Computed values

compound  space group  case  functional  remark  result
Ti₃TcRh₂  P4/mmm  -  phonons alone in r2SCAN, at 300 K  -  electron λ_mfp (300 K, r2SCAN, any SOC correction applied) 5.5 nm; ρph(300 K) 25.48 micro-ohm cm
Zn2VIO7  Pc  -  r2SCAN meta-GGA  -  magnetic moment 0.00 Bohr magnetons per atom
FeSiB  Cmcm  no spin  r2SCAN meta-GGA  -  formation energy per atom 0.15 eV atom⁻¹
MnCo₅Ga₄  R3̄m  -  r2SCAN meta-GGA  -  V/N 11.7 A^3/atom
HfZrC  C2/m  -  r2SCAN meta-GGA  -  formation energy per atom -0.72 eV atom⁻¹
GaV4S8  F-43m  -  r2SCAN meta-GGA  -  formation energy per atom -1.14 eV atom⁻¹
TmZnSn₂  P4/nmm  -  r2SCAN meta-GGA  4f levels left out  theoretical band gap Eg 0.00 eV
Li₄Sc₂O₅  Cmmm  -  Boltzmann equation in r2SCAN  -  proportion of κL due to wave-like phonon tunnelling at 300 K (Boltzmann equation, r2SCAN) 11.62 %; max-to-min anisotropy ratio of the phonon thermal conductivity at 300 K from r²SCAN BTE calculations 1.17; lowest principal lattice thermal conductivity at 300 K from the phonon Boltzmann equation with r2SCAN force constants 5.75 W/m-K; mean relative phonon linewidth at 300 K (BTE, r2SCAN) 5.64 %; mean phonon thermal conductivity at 300 K calculated with the r2SCAN functional 6.41 W/m-K
Cu3VTe3Se  R3m  -  HSE06 hybrid DFT  -  formation energy per atom -0.42 eV atom⁻¹
stannite CuZn₂InSe₄  -  -  HSE06 hybrid DFT  -  κL along a at 300 K (HSE06, BTE) 7.75 W/m-K; lattice thermal conductivity along the b axis at 300 K from the Boltzmann transport equation with HSE06 7.75 W/m-K; phonon thermal conductivity along c at 300 K from Boltzmann transport calculations with the HSE06 hybrid functional 8.05 W/m-K; Λ50 at 300 K (phonon BTE, HSE06) 116.3 nm; average lattice thermal conductivity without isotope scattering at 300 K from the Boltzmann transport equation using HSE06 7.95 W/m-K; τ_4ph⁻¹/τ_tot⁻¹ for heat-carrying phonons at T = 300 K (HSE06, Boltzmann equation) 14.2 %
monoclinic wolframite ScNbO₄  -  -  G0W0@r2SCAN  -  theoretical minimum direct G0W0 band gap without excitonic effects 5.54 eV
La₄Te₃S  Pm3̄m  -  r2SCAN+rVV10, from the optical spectrum  -  plasma frequency of the Drude term 4.85 eV